## HfO₂(-111) (monoclinic, clean surface), ordered monolayer of the thiol C6HF5S (R-SH → RS* + H*, R = pentafluorophenyl, H* on a surface anion), molecular coverage 3.44 nm⁻², 3 per periodic cell
rev-vdW-DF2 results
remark: this kind of calculation missed its lab check; such changes were mostly too negative
ΔΦ (vacuum level shift, no band bending): 0.87 eV

## intermediate of the gas-phase reaction HfCp2Cl2 + HOSiH2OSiH2OH → Hf(OSiH2OSiH2OH)CpCl2 + CpH, singlet, whose only reacting bonds are the old H-O and the new Hf-O and the new H-C; path: direct proton transfer from the second OH; second reactant: a molecular model of a pair of neighbouring silanols; surface modeled: silica
ωB97M-V//ωB97X-D3(BJ) results
remark: not checked against measurements
enthalpy change from the free reactants at 298 K: -71.7 kJ mol⁻¹

## low-density amorphous InGaZnO₄ (4.75 g/cm³), O atom (bonded to 1 In, 1 Ga and 1 Zn; 2.90 Å from the defect) at an O vacancy holding one H (charge +1; as H on metal; the missing O was bonded to 2 In, 1 Ga and 1 Zn; nearest metals Ga at 2.0 Å, In at 2.0 Å, In at 2.5 Å, Zn at 2.8 Å and Zn at 3.5 Å)
r²SCAN results
remark: not checked against measurements; a learned potential made the glass; without the cell's charged background, about 0.2 eV higher per unit of positive charge; with the core hole its sign may differ
initial-state ΔBE(O 1s) vs. the O mean in the defect-free film: 0.36 eV
initial-state ΔBE(O 1s) vs. the same atom without the defect: 0.15 eV

## the reaction SiH2N(CH3)2* → SiHN(CH3)2* + H* on Ni/Si-terminated NiSi(010) (axes b < a < c)
harmonic transition-state theory on optB88-vdW//rev-vdW-DF2 results
remark: the same calculation in rev-vdW-DF2 missed its lab check on barriers
log10 of the forward rate constant in s⁻¹ at 200 °C: 11.9
log10 of the forward rate constant in s⁻¹ at 300 °C: 12.2
log10 of the forward rate constant in s⁻¹ at 400 °C: 12.4
log10 of the reverse rate coefficient in s⁻¹ per surface site at 300 °C, for unit coverages of the reacting species: 8.0

## CCHCHO(a) → CCHCO(a) + H(a) on the Co(0001) facet
rev-vdW-DF2 results
length of the breaking C-H bond in the transition state: 1.58 angstrom
ν‡ (magnitude of the imaginary frequency, fixed slab): 761 cm⁻¹
net QTAIM charge on the adsorbate in the transition state: -1.11 e
ZPE difference between transition state and initial state: -0.17 eV

## gaseous BaCl2, name: barium dichloride
CCSD(T)//ωB97X-D3(BJ) results
remark: not checked against measurements
IP_vert: 10.06 eV
adiabatic ionization potential: 8.99 eV
electron affinity at the fixed neutral geometry: 0.87 eV
EA (adiabatic): 0.98 eV
anion VDE: 1.01 eV

## gas-phase reaction AsF → As + F
ωB97M(2)//PBE0-D3(BJ) results
bond dissociation energy at 298 K (as an enthalpy): 406.6 kJ mol⁻¹

## gas-phase reaction As(NMe2)3 + NH3 → As(NH2)(NMe2)2 + HNMe2
ωB97M(2)//PBE0-D3(BJ) results
remark: not checked against measurements; the barrier from the reactants' complex may be much higher
HTS − ΣH(separated reactants) at 298 K, one step: 134.8 kJ mol⁻¹

## Mo₂N (#141), random substitution of nitrogen by carbon, 3.1 defects per 100 lattice sites, i.e. 9% of the N sublattice
PBEsol results
remark: the perfect host distorts too; even the perfect host changes shape in PBEsol, so it may not keep this structure
typical spacing from one carbon atom to the closest other carbon atom: 4.78 angstrom
typical nearest-neighbor distance from C to N: 2.82 angstrom
typical nearest-neighbor distance from C to Mo: 2.09 angstrom
typical spacing from one nitrogen atom to the closest other nitrogen atom: 2.78 angstrom
typical nearest-neighbor distance from N to Mo: 2.10 angstrom
typical spacing from one molybdenum atom to the closest other molybdenum atom: 2.75 angstrom

## gas-phase reaction PtBr3 → PtBr2 + Br
r²SCAN-D4//PBE0-D3(BJ) results
remark: not checked against measurements; spin-orbit coupling is treated only roughly
bond dissociation energy at 298 K (as an enthalpy): 165.2 kJ mol⁻¹

## wet-etch step in which aqueous HF₂⁻ cleaves the SiC or SiCO model cluster Si(OH)₂F-CH₂SiH₃ at the Si-C bond, 3 additional explicit water molecules, 1 M etchant, associative mechanism
ωB97M-V/C-PCM//B3LYP-D4 results
remark: this method missed its lab check
overall free-energy barrier ΔG‡ (25 °C, largest climb from the reactants or any earlier minimum): 144.7 kJ mol⁻¹
log10 k (Eyring, per bond, k in s⁻¹, 25 °C, 1 M etchant): -12.6

## the aqueous cleavage of the Si-Si bond of SiH2(OH)-SiH2PH2 (a cluster model of phosphorus-doped silicon) by F⁻, 3 further explicit waters, etchant at 1 mol/L, associative path
ωB97M-V/C-PCM//B3LYP-D4 results
remark: this method missed its lab check
overall free-energy barrier ΔG‡ (25 °C, largest climb from the reactants or any earlier minimum): 47.0 kJ mol⁻¹
log10 k (Eyring, per bond, k in s⁻¹, 25 °C, 1 M etchant): 4.6

## bond scission of adsorbed CH₃NH that gives CH₃* and NH* on the Al-terminated (110) surface of Al₃Ta
rev-vdW-DF2 results
remark: the program warned about an electronic state
length of the breaking C-N bond in the transition state: 2.28 angstrom
ν‡ (magnitude of the imaginary frequency, fixed slab): 430 cm⁻¹
net QTAIM charge on the adsorbate in the transition state: -1.43 e
ZPE difference between transition state and initial state: -0.18 eV

## Ru(0001)-(2×2) with 0.25 ML of O in hcp sites, F atom (bonded to 2 Ru of the surface) of reacted SF6 (split into F3S (with no bond to the surface) and 3 × F (on Ru)), adsorbed at an areal density of 0.99/nm²
r²SCAN on r²SCAN+rVV10 geometries results
remark: other products may be lower
net Bader charge of the fluorine atom in the ground state: -0.65 e
Q_Bader of F (final state, incl. core-hole charge): -0.04 e
Bader electron gain ΔN of the adsorbate in response to core ionization (overestimates the transferred charge): 0.44

## Xe–Os pair (neutral atoms, isolated), lowest-energy electronic solution found, classical scattering integral over the repulsive part of the pair potential, Os impact on Xe at rest, energy as E_lab
scalar-relativistic r²SCAN results
remark: not checked against measurements
Sn(E = 245 eV): 689 eV Å²
Sn(E = 735 eV): 1360 eV Å²
Sn(E = 2449 eV): 2610 eV Å²
Sn(E = 7347 eV): 4400 eV Å²

## CH₂N(a) → HCN(a) + H(a) on the Mo(111) facet
harmonic transition-state theory on rev-vdW-DF2 results
remark: this method missed its lab check on barriers
log10 of the forward rate constant in s⁻¹ at 200 °C: 9.5
log10 of the forward rate constant in s⁻¹ at 300 °C: 10.1
log10 of the forward rate constant in s⁻¹ at 400 °C: 10.6
log10 of the reverse rate coefficient in s⁻¹ per surface site at 300 °C, for unit coverages of the reacting species: 4.5

## Cu (Fm-3m), randomly placed interstitial C atoms, 2.9 per 100 lattice sites
PBEsol results
volumetric mass density: 9.12 g cm⁻³
relative volume difference from the pristine crystal with the same number of sites (uncertain by 0.5 percentage points or more): 2.7 %

## substrate-free Hf₀.₅Zr₀.₅O₂ film 6 cation layers thick, cut parallel to the (010) plane of the non-polar Pbcn crystal, Miller indices referred to a 4.9 × 5.7 × 5.2 Å cell, alternating Hf and Zr planes, 1 H₂O adsorbed per 26 Å² cell on each surface
HSE06 on r²SCAN+rVV10 geometries results
remark: not checked against measurements; it may have no barrier to the lower form; sensitive to the arrangement of H; only metastable
absolute value of the vacuum-level discontinuity across the film: 0.37 eV
Δ(E_vac − E_VBM) relative to the bare film (bulk VBM, mean of the two faces): -0.12 eV

## m-ZrO₂, C_O center, charge +1, spin 1/2, on the O site with 3 Zr at a mean 2.09 Å, about C1 symmetry, nucleus: O with 3 Zr at 2.05 to 2.13 Å, 2.72 Å from the atom with the most spin
PBEsol on HSE06 geometries results
remark: this charge is never the stable one
¹⁷O isotropic hyperfine coupling constant: -9.86 MHz
b(¹⁷O) in A∥ = a + 2b: -6.66 MHz
¹⁷O quadrupole coupling constant: 0.49 MHz
Voronoi spin population of the atom: 0.046 electrons

## β-Si₃N₄(0001) functionalized with NH₂ at 6.0/nm² and NH at 6.0/nm², band of the antisymmetric N-H stretch of weakly hydrogen-bonded NH2 bonded to Si (2 modes per cell) at the reacting site before the step N-H* + SiH3(NiPr2) → N-SiH3* + HNiPr2, simulation cell of 1.5 nm²
PBEsol results
remark: such values missed their lab check in r2SCAN+rVV10
intensity-weighted centroid of the harmonic frequencies: 3509 cm⁻¹

## pristine TiN(100), HfCl4 adsorbed on a full inhibitor layer of bis(dimethylamino)dimethylsilane (bound by SiMe2(NMe2)2 → SiC4H12N* + C2H6N*; 1.1 per nm²), less one molecule per cell,, supercell area of 1.78 nm²
transition-state theory on r²SCAN+rVV10 results
remark: not checked against measurements; with estimated vibrations
log10 of the frequency factor for molecular desorption in s⁻¹ at 250 °C: 18.0

## amorphous In-Ga-Zn-O (In:Ga:Zn = 1:1:4), Zn atom (neighbours O at 1.93, 2.01 and 2.02 Å; H at 1.68 and 1.99 Å; nearest metal Zn at 2.65 Å; 1.68 Å from the defect) at an O vacancy holding two H (charge +1; as two H on metals; the missing O was bonded to 1 In and 3 Zn; nearest metals Zn at 1.8 Å, Zn at 1.9 Å, Zn at 2.1 Å, In at 2.6 Å and Ga at 3.2 Å)
r²SCAN results
remark: a learned potential made the glass; the isotropic part lacks core polarization; this form is never the stable one in HSE06
isotropic part of the ⁶⁷Zn hyperfine interaction: -1.4 MHz
smallest-magnitude principal value of the ⁶⁷Zn hyperfine tensor: -1.0 MHz
intermediate-magnitude ⁶⁷Zn A-tensor principal component: 10.3 MHz
⁶⁷Zn hyperfine principal value (largest in magnitude): -13.4 MHz

## 4H-SiC, (Mg_Si–V_C) defect complex, 4H polytype, charge +1, spin 1/2, on the hexagonal site of Si and the quasi-cubic site of C, about C1 symmetry, nucleus: Si with 4 C at 1.86 to 1.89 Å, 1.86 Å from the atom with the most spin
PBEsol on HSE06 geometries results
Voronoi spin population of the atom: 0.005 electrons

## wurtzite GaN with Mg on 6.25% of the cation sites and compensating vacancies on 2.08% of the N sites, stress-free, one quasi-random Ga45Mg3N47 cell, lowest unconstrained path found for polarization reversal in 48 formula units
HSE06 on r²SCAN+rVV10 geometries results
calculated Eg (at the transition state): 2.02 eV